DFT results

Within MS0, VPdTe4 (Cm) is found to have a net spin moment of 0.19 μB/atom. A neutral ruthenium-on-silicon antisite in Hf<sub>2</sub>RuSi<sub>2</sub> (P4/mbm) (30 atoms per supercell) was studied in DFT-r2SCAN, where its average outward displacement of the defect's nearest neighbors equals 0.018 Å and its largest atomic shift in the host crystal equals 0.084 Å. Within OFR2, the (0 1 0) facet of Ca<sub>3</sub>Zn (Pnma) (film thickness 14.9 Å) is found to have a vacuum work function of 2.67 eV. Within MACE-MPA-0 (machine-learned potential), GdSbSc (P4/nmm) is found to have an isotropic shear modulus μ (Hill approximation) of 32.44 GPa, an E<sub>VRH</sub> of 84.13 GPa, an elastic modulus C<sub>11</sub> of 105.5 GPa, an elastic modulus C<sub>12</sub> of 60.05 GPa, an elastic modulus C<sub>13</sub> of 41.08 GPa and an elastic modulus C<sub>33</sub> of 124.6 GPa. Ag<sub>6</sub>Al (R-3) was studied in DFT-PBEsol, where its lowest optical-branch frequency at the BZ center (negative for an imaginary mode) equals 81.38 cm-1. Within DFT-PBEsol, Rb2ScAlF4Cl4 (I4/mmm) is found to have a bulk elastic modulus of 50 GPa. Mo<sub>6</sub>NiPt (P4/mmm) was studied in DFT-PBEsol, where its near-Fermi-level density of states (DOS, window half-width ≈ 0.4 eV) equals 0.875 states/eV per atom. Within DFT-r2SCAN, NbO<sub>4</sub>Rh (P2/c) is found to have an average electron effective mass of 0.76 m0. ordered Hg<sub>0.25</sub>Zn<sub>0.75</sub>S (P3m1) was studied in DFT-r2SCAN, where its formation energy from the elements equals -0.78 eV per atom. Within DFT-HSE06, the (1 0 0) facet of AgBr<sub>4</sub>H<sub>2</sub>Rb (I222) (film thickness 9.2 Å) is found to have a calculated E<sub>g</sub> of 3.48 eV. Within DFT-PBEsol, the (1 0 0) facet of AsHLi<sub>2</sub>Sr (Cmcm) (film thickness 6.3 Å) is found to have an electron affinity (EA) of 2.54 eV. Within SCAN+rVV10, a neutral iridium-on-gallium antisite in FeGaIr (P-62m) (27 atoms per supercell) is found to have a near-Fermi-level density of states (DOS, window half-width ≈ 0.4 eV) of 0.523 states/eV per atom, a spin polarization around the Fermi energy of -18.25 %, a total spin magnetic moment of the cell of 30.29 μB and a largest on-site spin moment of 3.249 μB. MgZnPb6S8 (P-1) was studied in DFT-PBEsol, where its formation energy from the elements equals -0.62 eV per atom. A neutral selenium vacancy (site 5 of 7) in Hf<sub>3</sub>S<sub>3</sub>Se<sub>7</sub>Sn<sub>2</sub> (P3m1) (45-atom supercell, referenced to the pure elements) was studied in HSE06+D3(BJ) (remark: doubtful: it includes the strain energy of another functional's geometry), where its E<sub>form</sub> equals 1.71 eV. The (0001) facet of La<sub>2</sub>PPd<sub>6</sub> (R-3m) (film thickness 17.0 Å) was studied in DFT-PBEsol, where its calculated E<sub>g</sub> equals 0.00 eV. Within DFT-r2SCAN, a neutral lanthanum-on-palladium antisite in As<sub>2</sub>La<sub>2</sub>Pd (P6<sub>3</sub>/mmc) (30-atom supercell, referenced to the pure elements) is found to have an E<sub>form</sub> of 2.55 eV. The (1 0 0) facet of BaGa<sub>2</sub>IrPt (P4/nmm) (film thickness 10.9 Å) was studied in optB88-vdW (remark: doubtful: it includes the strain energy of another functional's geometry), where its E<sub>surf</sub> equals 1.18 J m⁻². Within DFT-HSE06, the (1 1 0) facet of AlAuTi (F-43m) (film thickness 12.8 Å) (remark: doubtful: it includes the strain energy of another functional's geometry) is found to have an E<sub>surf</sub> of 1.97 J m⁻². Within DFT-PBEsol, FeO<sub>6</sub>RuSr<sub>2</sub> (C2/m) (remark: doubtful: the moment doesn't fit the electron count, so bands are partly filled on this k-mesh) is found to have a near-Fermi-level density of states (DOS, window half-width ≈ 0.4 eV) of 0.515 states/eV per atom, a spin polarization around the Fermi energy of 29.43 % and a largest on-site spin moment of 2.776 μB. Within DFT-HSE06, the (0 1 0) facet of ordered Cd<sub>0.25</sub>Zn<sub>0.75</sub>S (Cm) (film thickness 9.6 Å) is found to have a valence band maximum below the vacuum level of 6.74 eV. Within DFT-r2SCAN, a neutral rhodium vacancy (site 3 of 3) in InLa<sub>2</sub>Rh<sub>4</sub>Sn<sub>3</sub> (P-4m2) (30 atoms per supercell) is found to have an average outward displacement of the defect's nearest neighbors of -0.094 Å and a largest atomic shift in the host crystal of 0.153 Å. Within BEEF-vdW, HfTa2Nb3C6 (P3m1) is found to have a near-Fermi-level density of states (DOS, window half-width ≈ 0.4 eV) of 0.329 states/eV per atom. The (11-20) facet of Ag<sub>2</sub>Ca<sub>4</sub>GaZn (R-3m) (film thickness 10.3 Å) was studied in DFT-r2SCAN, where its vacuum work function equals 3.02 eV. A neutral H interstitial in Ga3BNAs3 (P1) (32-atom cell) was studied in HISS, where its near-Fermi-level density of states (DOS, window half-width ≈ 0.4 eV) equals 0.089 states/eV per atom. Within r²SCAN+rVV10, a freestanding sheet of CNiO<sub>5</sub> (P1) (2L) is found to have an average nearest-neighbour interatomic distance of 1.357 Å, a thickness excluding van der Waals radii of 9.275 Å and a mean layer spacing of 5.591 Å. The (1 1 0) facet of Ag<sub>3</sub>AuY<sub>2</sub> (P4mm) (film thickness 5.2 Å) was studied in DFT-PBEsol, where its E<sub>surf</sub> equals 1.06 J m⁻². CoO<sub>6</sub>RaTe (P312) was studied in DFT-HSE06, where its largest on-site spin moment equals 1.057 μB. Y substituting for Zr in Zr2Si (I4/mcm) (25% Y) was studied in DFT-r2SCAN, where its lattice parameter a equals 6.756 Å, its c-axis lattice parameter equals 5.414 Å, its average of the 15 shortest interatomic distances from the doping site equals 3.286 Å and its relative change in mean atomic volume equals 6.120 %. Within SCAN+rVV10, a neutral chromium vacancy in Cr<sub>4</sub>TaW (F-43m) (24-atom supercell, referenced to the pure elements) is found to have an E<sub>form</sub> of 2.02 eV. Within SevenNet-l3i5 (machine-learned potential), the (1 1 0) facet of C<sub>2</sub>HfN<sub>3</sub>Ti<sub>4</sub> (I4mm) (film thickness 6.5 Å) is found to have an E<sub>surf</sub> of 1.67 J m⁻². The (100) surface of Be4B (P4/nmm) (8.3 Å film) was studied in DFT-PBEsol, where its near-Fermi-level density of states (DOS, window half-width ≈ 0.2 eV) equals 0.178 states/eV per atom. Within DFT-PBEsol, the (11-20) facet of C<sub>4</sub>Mo<sub>2</sub>SiZr (P3m1) (film thickness 5.1 Å) is found to have a near-Fermi-level density of states (DOS, window half-width ≈ 0.2 eV) of 0.314 states/eV per atom.